Calculated properties

| Compound | Space group | System | Functional | Remark | Result |
|---|---|---|---|---|---|
| aqueous cleavage of the Si-O bond of SiF-O at a corner of the prism Si6O9, on the edge between its two triangles, whose other corners bear H (a cluster model of SiO2) by water (helped by H3PO4) | - | 3 further explicit waters, etchant at 1 mol/L, associative path | PBE0-D3(BJ)/SMD//B3LYP-D4 | this method missed its lab check | ΔGRC relative to isolated reactants (T = 25 °C) 26.5 kJ mol⁻¹; Gibbs free energy change at 25 °C from the separated reactants to transition state 1 (Si-O bond-forming step) 53.4 kJ mol⁻¹; Gibbs free energy at 25 °C of adduct intermediate Int1 referenced to the infinitely separated reactants 45.0 kJ mol⁻¹; G_rel of the 2nd TS (H transfer, 25 °C, reference: reactants at infinite separation) 51.8 kJ mol⁻¹; ΔG(IM2) relative to isolated reactants (adduct, T = 25 °C) 42.5 kJ mol⁻¹; ΔG(separated reactants → TS3, 25 °C) for Si–O cleavage coupled with 2 H transfers 63.7 kJ mol⁻¹ |
| reaction Ru(dmpd)2* → Ru(CH3C(CH)CHC(CH2)CH3)(dmpd)* + H* on Ru(10-15) precovered with 11.8 H per nm² | - | 1.69 nm² cell, dmpd: 2,4-dimethylpentadienyl | harmonic transition-state theory on r2SCAN+rVV10//rev-vdW-DF2 | the same calculation in rev-vdW-DF2 missed its lab check on clean surfaces' barriers; may be too fast, as any rise to the separated fragments isn't counted | base-10 logarithm of the reaction probability per incident gas molecule at 300 °C, if not blocked by the layer 0.0 |
| pristine (10-10) face of AlN | - | ordered monolayer of the phosphonic acid C10H6F17O3P (R-PO(OH)2 → RPO3H* + H*, R = 1H,1H,2H,2H-perfluorodecyl, H* on a surface anion) | BEEF-vdW on rev-vdW-DF2 geometries | this kind of calculation missed its lab check; at one density or more, protons moved, so the layer isn't quite the equation's product | surface coverage that minimizes the energy per molecule (out of 2.16, 2.59 and 3.24) 3.24 molecules/nm² |
| bare amorphous InGaZnO4 | - | one impact of a neutral 25 eV Ar atom, incident along the normal, on a line that passes 0.86 Å from O 2.0 Å below the top and 1.02 Å from Zn 2.0 Å below the top, slab at 0 K, at the moment of the greatest force on the projectile | r²SCAN | not checked against measurements; one trajectory, not a mean; a learned potential made the glass | potential energy referenced to the undisturbed surface and a distant projectile 14.25 eV |
| V_Ge near the SiO2/Si0.75Ge0.25(110) interface with Si0.75Ge0.25 coherently strained to Si | - | 2.9 Å into the Si0.75Ge0.25 from interface 1, at a site bonded to 1 Ge + 3 Si | HSE06 | one site in one model; one charge is only metastable; the defect moves or rebonds away from this site; a nearby site is lower; a lower state of another sort isn't counted; not converged with the cell's size; this method missed its lab check; includes rebonding | defect level above the Si0.75Ge0.25 VBM for a change of charge from +2 to +1 with atoms frozen in the initial-state geometry -0.14 eV; mass-weighted displacement ΔQ between charge states +2 and +1 13.0 amu^½ Å |
| fluorinated (-111) surface of monoclinic ZrO2 with 18.0 F atoms per nm² | - | reaction Zr(CH3COO)3* + F* + CH3COOH(g) → Zr(CH3COO)4* + HF(g) at a top Zr atom (originally bonded to 6 F; already out on the surface, 6.4 Å from its lattice site), in a rebuilt form of the surface, 1.33 nm² cell | rev-vdW-DF2//r2SCAN+rVV10 | not checked against measurements; includes a rearrangement of the surface; the surface has many rebuilt forms, and lower ones may exist; the surface is metastable, as it has a lower form | reaction energy ΔE for taking up the ligand 0.17 eV |
| polar-face SiO2/4H-SiC structure with one Si atom near the interface replaced by C | - | 1.3 Å into the amorphous SiO2 from interface 2, the C face, (000-1), of 4H-SiC against SiO2, at a site bonded to 4 O | HISS | one site in one model; includes a wider rearrangement of the stack; involves a charge that breaks a bond of the interface's own; the same calculation in HSE06 missed its lab check | effective correlation energy U_eff at charge state -1 -0.13 eV |
| O vacancy near an interface of the HfO2/SiO2/Si(001) stack | - | 0.9 Å into the amorphous HfO2 from interface 3, the second interface of SiO2 with HfO2, at a site bonded to 2 Hf + 1 Si | HSE06 | one site in one model; one charge is only metastable; includes a wider rearrangement of the stack; its rebonding leaves an atom further out short of a bond; not converged with the cell's size; a lower structure may be missing; this method missed its lab check; includes rebonding | mass-weighted displacement ΔQ between charge states +2 and +1 21.7 amu^½ Å |
| B1 magnesium oxide | - | Li dopant on a Mg site (LiMg), charge +1, spin 1, about Cs symmetry, nucleus: O with 6 Mg at 2.08 to 2.14 Å, 2.95 Å from the atom with the most spin, mean of 2 alike | r2SCAN on HSE06 geometries | HSE06, which gave the structure, may spread the hole too far; in a test radical the isotropic part was over 25% off the all-electron value | isotropic part of the ¹⁷O hyperfine tensor -2.35 MHz; anisotropic ¹⁷O hyperfine coupling constant b (A∥ = a + 2b) -3.32 MHz |
| amorphous GaZnO_x (Ga/Zn = 1/1) | - | O atom (bonded to 1 Ga and 2 Zn; to 1 Ga and 3 Zn without the defect; 3.33 Å from the defect) at interstitial H (charge -1; as a hydroxyl; nearest metals Zn at 2.5 Å, Ga at 2.6 Å, Ga at 2.6 Å, Zn at 2.7 Å and Zn at 2.9 Å) | HSE06 on r2SCAN geometries | such values missed their lab check; a learned potential made the glass; metals trap two of the electrons | C_Q(¹⁷O) 4.71 MHz |
| niobium (Nb) | #229 | Sn–vacancy pair moving on the Nb sublattice, path: the lowest for long-range travel | RPBE | a rival form or path lies close; an unconfirmed saddle; the same calculation in PBEsol missed its lab check | lowest principal value of the elastic dipole difference, saddle point minus orientation-averaged ground state (positive = expansive) -3.4 eV; middle eigenvalue of ΔP = P_saddle − ⟨P_ground state⟩, with ⟨ ⟩ the average over orientations (positive for lattice expansion) 1.6 eV; largest principal value of the saddle-point elastic dipole tensor relative to the orientationally averaged ground-state dipole tensor (positive for lattice expansion) 3.3 eV |
| SiH3Cl(ads) → SiH2Cl(ads) + H(ads) on Si-terminated PtSi(011), axes b < a < c, at an F precoverage of 5.1 nm⁻² | - | 1.58 nm² cell | optB88-vdW//rev-vdW-DF2 | the same calculation in rev-vdW-DF2 missed its lab check on clean surfaces' barriers; the top lies below the separated reactants or products | transition-state energy relative to the adsorbed reactant 0.55 eV |
| Si–H oxidation in Si(SiH3)3–H (Si cluster model) by H2O2(aq) | - | no further explicit waters, etchant at 1 mol/L, one-step oxidation | DLPNO-CCSD(T)/CBS//B3LYP-D4 plus ωB97M-V/SMD solvation | this method missed its lab check; the change with temperature is unreliable; a closed shell was kept, though an open one is lower; B3LYP-D4 and ωB97M-V disagree, so the saddle may be misplaced | log10 of the reaction rate per bond in 1/s from the Eyring equation at 80 °C with 1 M etchant -8.2 |
| the reaction HCHO* → HCO* + H* on Mo(110) precovered with 2.3 acac per nm² | - | 1.75 nm² cell, acac: acetylacetonate | harmonic transition-state theory on RPBE//rev-vdW-DF2 | the layer has a lower arrangement that the search missed; any barrier to entering the layer is left out | base-10 logarithm of the reaction probability per incident gas molecule at 300 °C, if not blocked by the layer 0.0 |
| the gas-phase ligand exchange Zr(N(CH3)2)4 + Si2H6 → ZrH(N(CH3)2)3 + CH3N(CH3)SiH2SiH3 | - | - | ωB97X-D3(BJ) | - | S(TS) − S(separated reactants) at 298 K and 1 bar on the singlet spin surface -205.3 J/(mol K); ZPE correction to the singlet barrier height measured from the isolated reactants 12.8 kJ mol⁻¹ |
| Cu | Fm-3m | ordered alloy with Pt on 1 of 16 Cu sites, neutral Cu15Pt cell of symmetry Im-3m, in tension along [110], other stresses relaxed | r²SCAN | - | transverse strain ε_[001] under an applied tensile strain of 10% -9.9 % |
| near-interface C_O plus H in an a-SiO2/a-InGaZnO4 stack | - | 1.2 Å into the amorphous SiO2 from interface 1 | HSE06 | one site in one model; the passivant doesn't stay bonded at the defect | net spin moment of the cell at charge +3 0.00 μB |
| HBr on the α-cristobalite SiO2(101) facet with 4.9 OCH3 moieties per nm² | - | coverage 0.61 per nm², intact | r2SCAN+rVV10 | distant slab atoms move, so it may depend on the cell's size; at best metastable, as a reacted form is lower in r2SCAN+rVV10 | Bader charge on the adsorbate (net, positive for electron loss) -0.04 e; vacuum level shift upon adsorption 0.39 eV |
| surface reaction Si2H6* → SiH3SiH2* + H* on the (110) face of CsCl-type RuSi with mixed Ru–Si termination and 6.2 preadsorbed CO per nm² | - | 0.97 nm² cell | harmonic transition-state theory on r2SCAN+rVV10//rev-vdW-DF2 | the same calculation in rev-vdW-DF2 missed its lab check on clean surfaces' barriers; an adsorbate has partly split; an adsorbed state may be short-lived; it may split as it lands; the saddle has no imaginary mode on a rigid slab | decadic logarithm of the forward rate coefficient in s⁻¹ at 200 °C 10.6; decadic logarithm of the forward rate coefficient in s⁻¹ at 300 °C 11.2; decadic logarithm of the forward rate coefficient in s⁻¹ at 400 °C 11.6 |
| outward diffusion of H at the stepped Rh(211) surface | - | the most weakly bound atom of an adsorbed layer of 9.9 H atoms/nm² (7 per cell), with the others left on the surface, from its most stable site up to 2.15 Å deep to that on the surface | rev-vdW-DF2 | not checked against measurements; the saddle leads to a state with another adatom moved | overall ΔE‡ (no ZPE correction) 0.18 eV; zero-point vibrational energy (ZPVE) correction to the barrier height 0.06 eV; pre-exp. factor (300 °C) 7.1e+12 s⁻¹ |
| amorphous In-Ga oxide (In:Ga = 2:1) | - | defect-free | HSE06 ΔSCF on r2SCAN geometries | such values missed their lab check; a learned potential made the glass | shift of the mean BE(O 1s) − BE(In 3d) versus crystalline In2O3, maximum over 8 quenched samples 0.07 eV; sample-to-sample variation (1σ) of the shift in the average O 1s minus In 3d binding-energy separation for 8 quenched samples 0.06 eV |
| silicon carbide (SiC) | #216 | Li_i at the Si-terminated core of the 30° Shockley partial, Burgers vector 1/6⟨112⟩, line along ⟨110⟩, glide plane (111), core structure: glide set, with its core atoms paired along the line, one defect per 12.3 Å of line | r²SCAN | - | dNN(Li), bulk, q = +1 1.89 Å; Löwdin atomic charge on Li in the bulk (q = +1) 0.78 e |
| bare GaAs(110) | - | surface Ga atom (bonded to 3 As, and to F of the adsorbate; 0.3 Å below the adsorbate-free surface's top heavy atom; one of 4 alike) beside reacted SF6 (split into F3S (with no bond to the surface) and 3 × F (on Ga)), coverage 0.74 per nm² | r2SCAN ΔSCF on r2SCAN+rVV10 geometries | its lab check passed, but had no case like this; its calibration, in a metal, may not carry over; other products may be lower | Ga 2p3/2 BE (vs. E_vac of the adsorbate-free surface, one-point calibration to experiment) 1122.20 eV |
| divanadium nitride (V2N) | #162 | Si dopant on a N site (Si(N)), the lowest of the inequivalent sites | r²SCAN | not checked against measurements | Si impurity formation energy, referenced to bulk Si and N2 5.55 eV |